At the OFR2 level, Hf6CoSe2 [P-62m] (+1.6% uniaxial strain along [1-100]) shows a DOS near EF (about ±0.2 eV) of 0.521 states/eV per atom.
At the MACE-MPA-0 (machine-learned potential) level, ZnGeO3 [R-3c] shows an average volume per atom of 10 A^3/atom.
At the DFT (LDA) level, Mg4CdHgSn2Se8 [Pm, #6] (remark: doubtful: it includes the strain energy of another functional's geometry) shows a formation enthalpy of -0.8 eV per atom.
According to DFT-r2SCAN, KCaNb2O6 [Cmmm, #65] (applied [010]–[001] shear of +3%) has a DOS near EF (about ±0.2 eV) of 0.183 states/eV per atom, a strain energy per atom of 2.917 meV/atom and a τ of 2.418 GPa.
At the DFT-PBEsol level, MoTlF6 [Fm-3m, #225] shows a DOS near EF (about ±0.2 eV) of 1.036 states/eV per atom, a spin polarization P close to the Fermi level of 100 % and a maximum site-projected spin moment of 0.815 μ_B.
At the PET-MAD-S 1.6 (machine-learned potential) level, AgAlHBr3 [P1] (remark: without LO-TO splitting) shows an ω_max(Γ) of 1735 cm-1.
At the DFT-HSE06 level, W4NbMo5 [P4/mmm, #123] (remark: doubtful) shows a DOS near EF (about ±0.2 eV) of 0.452 states/eV per atom.
At the SCAN level, LaSn2TaO6 [Fm-3m] (remark: doubtful) shows an extinction coefficient κ (λ = 589 nm) of 0.191.
According to EAM (force field), Ta3Ni4 [I4/mmm] (-1% uniaxial strain along [100]) has an average volume per atom of 14 A^3/atom.
At the DFT (LDA) level, FePt2Ni [P4/mmm, #123] shows a DOS near EF (about ±0.2 eV) of 1.317 states/eV per atom, a mean Fermi velocity ⟨vF⟩ of 3.113 10⁵ m/s, a spin polarization P close to the Fermi level of -12.08 %, a maximum site-projected spin moment of 2.704 μ_B, a MCA energy (positive for easy-axis anisotropy) of 1.674 meV/atom and a magnetocrystalline anisotropy constant K (K > 0 for an easy axis) of 20.48 MJ/m³.
According to vdW-DF2, SmSeF [P4/nmm, #129] (same cell size and shape as SmSF) has a DOS near EF (about ±0.2 eV) of 1.932 states/eV per atom, a spin polarization P close to the Fermi level of 92.75 % and a maximum site-projected spin moment of 5.113 μ_B.
According to DFT-r2SCAN, Pd3NiAu2 [P4/mmm] (spins ferromagnetic) (remark: doubtful: it includes the strain energy of another functional's geometry) has a formation enthalpy of 0.0 eV per atom.
At the DFT-r2SCAN level, Sc5SnS4 [I4/m, #87] (same cell size and shape as Sc5SnSe4) shows a theoretical energy gap of 0.0 eV.
According to DFT-r2SCAN, LuCrRh6 [P4/mmm, #123] has a bulk elastic modulus of 226 GPa.
At the DFT-HSE06 level, CaGaNO [Pca2_1, #29] shows an a of 5.915 Å, a cell length b of 7.161 Å, a length of lattice vector c of 5.290 Å, a crystallographic density Dx of 4.144 g/cc and a mean NN distance of 2.020 Å.
According to DFT-PBEsol, NbNi8 [I4/mmm, #139] has an average volume per atom of 11 A^3/atom.
At the DFT-r2SCAN level, Na3TaS4 [I-42m, #121] shows an average volume per atom of 28 A^3/atom.
At the PET-MAD-S 1.6 (machine-learned potential) level, SiO2 [P2_1, #4] (applied [100]–[010] shear of +1.5%) shows a strain energy per atom of 0.291 meV/atom and a τ of 0.417 GPa.
According to DFT-PBEsol, SrNiMnGe2 [I-4m2, #119] (ε_biax = -1% in the (110) plane) has a DOS near EF (about ±0.2 eV) of 0.670 states/eV per atom, a spin polarization P close to the Fermi level of 9.69 %, a maximum site-projected spin moment of 2.694 μ_B, a strain energy per atom of 1.463 meV/atom and an average of the two in-plane principal stresses (tension taken as positive) of -1.259 GPa.
According to rVV10, C10H6Cl2N2O4 [P-1, #2] has a formation enthalpy of -0.4 eV per atom.
According to DD-RSH-CAM, CsRbLa2O4 [P-6m2, #187] (-1% axial strain in the [1-100] direction) has a theoretical lowest direct band-gap energy E_dir of 5.668 eV and a 50th-percentile optical transition energy of 11.53 eV.
According to DFT-r2SCAN, Rh4Sb4SeS3 [R3, #146] (ε_biax = +3% in the (0001) plane) (remark: doubtful) has a me* of 2.69 mₑ.
According to DFT-HSE06, CsSrBr3 [P4/mbm, #127] has a theoretical energy gap of 5.5 eV.
According to DFT-HSE06, In2S3 [R-3c, #167] (-1% axial strain in the [11-20] direction) has a mean transverse strain ε_trans of 0.367 %.